Simulation summary

## HfSi by thermal ALD from Hf(N(CH₃)₂)4 (first pulse) and SiH₃CH₃ (second pulse) on the Si-terminated HfSi(210) surface (axes b < c < a), doses: 10 Pa for 2 s then 100 Pa for 10 s, with 5 s purges
a mean-field microkinetic model on optB88-vdW//rev-vdW-DF2 (worse than guessing on published processes) results
remark: this model missed its lab check; growth from the precursor alone may be false; the model has no sink for the precursor's carbon, so any that stays limits growth; saturation is unsure, as dense layers rebuild the surface; no growth of HfSi, with solid C favoured; that may be false, as this functional puts deposition too far uphill; not yet steady
net Hf GPC at 300 °C: 0.00 atoms/nm²
net Si GPC at 300 °C: 0.00 atoms/nm²

## thermal ALD of HfN on Hf/N-terminated HfN(100) from HfCpCl3, then (CH3)3CNH2, doses: 10 Pa for 2 s then 100 Pa for 10 s, with 5 s purges
a mean-field microkinetic model on optB88-vdW//rev-vdW-DF2 (worse than guessing on published processes) results
remark: this model missed its lab check; the model lacks some of a nitride's states, so a lack of growth may be false; growth from the precursor alone may be false; the model has no sink for the precursor's carbon, so any that stays limits growth; no growth of HfN; that may be false, as this functional puts deposition too far uphill
net Hf GPC at 100 °C: 0.00 atoms/nm²
net N GPC at 100 °C: 0.00 atoms/nm²